## Na₂Mg(SeO₄)₂·2H₂O in No. 2
r2SCAN meta-GGA results
rms vibrational amplitude of Na in the a direction at 298 K: 0.132 angstrom
root-mean-square displacement of sodium atoms along b at 298 K: 0.135 angstrom
root mean square atomic displacement (Na, ∥ c, 298 K): 0.169 angstrom
rms vibrational amplitude of Mg in the a direction at 298 K: 0.094 angstrom
root-mean-square displacement of magnesium atoms along b at 298 K: 0.100 angstrom
root mean square atomic displacement (Mg, ∥ c, 298 K): 0.095 angstrom

## Ba₂N₂F in No. 15, evaluated at temperature T = 300 K
r2SCAN meta-GGA results
median heat-carrier speed in the least thermally conductive direction: 1.1 km/s
median phonon lifetime (heat-carrying modes, minimum-κ direction): 8.4 ps

## KAl₂(PO₄)₂(OH)·4H₂O in No. 32
r2SCAN+rVV10 and r2SCAN results
remark: signs depend on the cell's orientation
piezoelectric charge coefficient d15: -13.7 pC/N
piezoelectric charge coefficient d24: -23.9 pC/N
piezoelectric charge coefficient d31: -1.4 pC/N
piezoelectric charge coefficient d32: 1.5 pC/N
piezoelectric charge coefficient d33: -8.0 pC/N

## Ba2Sn3O8 in C2/m, holes
r2SCAN + spin-orbit coupling results
Seebeck coefficient S at T = 300 K and doping concentration 1e+18 cm⁻³: 662 uV/K
Seebeck coefficient S at T = 300 K and doping concentration 1e+19 cm⁻³: 464 uV/K
Seebeck coefficient S at T = 300 K and doping concentration 1e+20 cm⁻³: 267 uV/K
Seebeck coefficient S at T = 300 K and doping concentration 1e+21 cm⁻³: 84 uV/K